DFT-r2SCAN predicts that CaCdGe (P6̄2m, hexagonal) has an opaque-surface solar absorptance α_sol of 45 %, a light transmittance τ_v of a 10 nm layer of 15 %, a bandwidth of hyperbolic dispersion of 0.00 eV and an average interband ε₂ between 800 and 2500 nm of 9.0.
DFT-r2SCAN predicts that ZnGe₁₂Si₁₆P₃ (P1, triclinic) has a Fermi-level DOS projected onto Zn 3d orbitals (per eV per Zn atom) of 0.005, a Fermi-level DOS projected onto Ge 4s orbitals (per eV per Ge atom) of 0.031, a Fermi-level DOS projected onto Ge 4p orbitals (per eV per Ge atom) of 0.077, a Fermi-level DOS projected onto Si 3p orbitals (per eV per Si atom) of 0.077 and a Fermi-level DOS projected onto P 3p orbitals (per eV per P atom) of 0.33.
r2SCAN+rVV10 predicts that C₄H₈ClN₃O (P2₁/c, monoclinic) has an abs(C_Q) for Cl of 5.47 MHz and a highest ν_NQR(Cl) of 3.13 MHz.
DFT-r2SCAN gives TmCd₂SbO₆ (R3, rhombohedral) a Bader partial charge averaged over Tm sites of 2.23 e, a Bader partial charge averaged over Cd sites of 1.30 e, a Bader partial charge averaged over Sb sites of 3.07 e and a Bader partial charge averaged over O sites of -1.32 e.
DFT-r2SCAN predicts that Ti₁₂IrIn₃ (P4/mmm, tetragonal) has a ρλ along the worst axis of 36.6 ×10⁻¹⁶ Ω m² and a spin polarisation of the current of 36 %.
r2SCAN+U+rVV10 predicts that CoH₁₀As₄O₁₆ (P1̄, triclinic) has an electron mass 29° off the [111] direction of 0.47 m_0, an electron mass 17° off the [11̄1] direction of 0.51 m_0 and an electron mass 17° off the [101̄] direction of 0.54 m_0.
DFT-r2SCAN gives Ir2Ga (C2/m) a bulk modulus of 279 GPa.
DFT-r2SCAN gives PaRuPH (P4/nmm, tetragonal) an electric field gradient V_zz at H of -0.11 ×10²¹ V/m², an electric field gradient asymmetry η at the hydrogen nucleus of 0.00, an abs(C_Q) for H of 0.0075 MHz and a highest ν_NQR(H) of 0.0056 MHz.
r2SCAN shifted to the HSE06 gap gives Li4CaAs2 (R-3m) a static refractive index n(0) of 2.72, a high-frequency dielectric constant of 7.37, a refractive index at 589 nm of 3.12, a birefringence Δn at long wavelengths of 0.127, a Δn(589 nm) of 0.266 and a direct absorption edge (α = 1 μm⁻¹) of 2.65 eV.
DFT-r2SCAN predicts that K₂SeS₂O₆ (P2₁/c, monoclinic) has a distance between the nearest sulfur and oxygen atoms of 1.45 Å, a distance between the nearest selenium and sulfur atoms of 2.28 Å and a distance between the nearest potassium and oxygen atoms of 2.67 Å.
r2SCAN+U gives La₂CuRuO₆ (P1̄, triclinic) an AFM–PM transition temperature T_N of 62 K, a mean-field ordering temperature of 170 K, a T_CW of 51 K, a magnon energy bandwidth of 110 meV and a largest spin-wave velocity of 15 km s⁻¹.
DFT-r2SCAN predicts that Ag8InGa2 (C2/m) has a volume-specific absorption cross-section σ_abs/V of a small sphere in H₂O (400–700 nm) of 17 μm²/μm³ and a volume-specific absorption cross-section σ_abs/V of a small sphere in H₂O (700–1350 nm) of 2.3 μm²/μm³.
DFT-r2SCAN predicts that V3Ni4P4 (Pm) has a magnetic moment of 0.3 Bohr magnetons per atom.
r2SCAN+rVV10 predicts that C11H14CuN4O7 (P-1) has an energy above the ground-state hull of 161 meV per atom, a crystal binding energy relative to isolated atoms of 4.83 eV atom⁻¹ and a density ρ of 1.93 g/cm³.
DFT-r2SCAN gives TbNi₄B (P6/mmm, hexagonal) a R(450 nm) of 57 %, a R(550 nm) of 62 %, a R(633 nm) of 63 % and a R(650 nm) of 62 %.
DFT-r2SCAN gives Ba₂YPt₄Sn₃ (P4̄m2, tetragonal) a Bader partial charge averaged over Ba sites of 1.28 e, a Bader partial charge averaged over Y sites of 1.66 e, a Bader partial charge averaged over Pt sites of -1.33 e and a Bader partial charge averaged over Sn sites of 0.36 e.